DFT results

| compound | space group | system | functional | remark | result |
|---|---|---|---|---|---|
| Cu₇Zn₂Ga₂ | Imm2 | - | r2SCAN+rVV10 | - | mean atomic volume 12.6 Å^3/atom |
| Ba₃Sr₃As₄P₂ | P6̄2m | neutral antisite As on the P sublattice (AsP), 36-atom host supercell, chemical potentials taken from the elemental phases | HSE06 | doubtful: it includes the strain energy of another functional's geometry | formation energy -0.17 eV |
| Chevrel-phase YMo₆S₈ | R3̄ | neutral native Y interstitial (Yᵢ), 30 atoms per supercell | HSE03 | doubtful: the average over energy may be far from the value at the Fermi level itself, and can even change the other way | density of states within about 0.4 eV of the Fermi energy 0.153 states/eV per atom |
| MnFe₂Si | Fm3̄m | Pb atom occupying a Si lattice site (PbSi), 1 of 8 replaced | r2SCAN+rVV10 | doubtful: the run may have ended in a false, metastable or unconverged electronic or spin state | density of states within about 0.4 eV of the Fermi energy 0.932 states/eV per atom; degree of spin polarisation around EF -25.84 %; total magnetization of the cell 48.28 μB; largest atomic spin magnetic moment 2.666 μB |
| SrBiCuS₂Te | Cmcm | - | r2SCAN | - | CBM effective mass 0.30 m0 |
| RbKNaSb | P-3m1 | Bi substituting for Sb, 1 in 8 | HSE06 | - | substitutional energy 0.18 eV |
| BaScO3 | Pm-3m | - | HISS | - | density of states within about 0.4 eV of the Fermi energy 0.782 states/eV per atom |
| MgCdZn₂Te₄ | Cm | - | HSE06 | - | lattice parameter a 7.731 angstrom; lattice parameter b 4.467 angstrom; c 14.90 angstrom; crystal density 5.097 g/cc; mean nearest-neighbor separation 2.702 angstrom; average distance from Te to its 4 nearest neighbors 2.742 angstrom |
| NbRu₅ | Cmmm | (100) surface plane, film 3.8 angstroms in thickness | optB86b-vdW | - | work function φ 4.60 eV |
| ordered Si₀.₅Ge₀.₅ | Pmmn | Bi atom occupying a Si lattice site (BiSi), 1 of 16 replaced | PBEsol | - | substitutional energy 1.33 eV |
| TiRh2 | Cmmm | (100) surface, 7.6 Å film | HISS+SOC | - | work function φ 4.45 eV |
| Mg₈Pt₂Bi₃ | Cmmm | neutral vacancy on the Bi sublattice (VBi) (11-fold site), 26-atom host supercell, chemical potentials taken from the elemental phases | SevenNet-0 (machine-learned potential) | - | formation energy 0.81 eV |
| HfNAt | - | O atom occupying a N lattice site (ON) in a sheet, 1 of 8 replaced | PBEsol | doubtful | substitutional energy -1.60 eV |
| TlGaF₆ | R3̄ | Si atom occupying a Ga lattice site (SiGa), 1 of 4 replaced | HSE06 | - | calculated E_LUMO − E_HOMO 0.000 eV |
| Cs₂PbZn₂S₄ | C2/m | (010) surface plane, film 4.0 angstroms in thickness | HSE06 | - | CBM depth below vacuum 1.92 eV |
| Cu₂MoSe₄ | - | sheet | r2SCAN | - | CBM depth below vacuum 4.37 eV |